Simulation summary

| crystal | system | method | remark | r(Ir-H) [angstrom] | smallest bond length d(Ir–Ir) [angstrom] | longest Ir-Ir bond distance [angstrom] | Ir(surface)-P(adsorbate) bond distance [angstrom] |
|---|---|---|---|---|---|---|---|
| clean (111) surface of iridium | surface Ir atom (bonded to H and 9 Ir, and to P of the adsorbate; 0.2 Å above the adsorbate-free surface's top heavy atom) beside reacted PH3 (split into PH2 (on Ir) and H (on Ir)), adsorbed at a surface density of 0.98 × 10¹⁴ per cm² | r2SCAN+rVV10 | other products may be lower | 1.83 | 2.73 | 2.80 | 2.27 |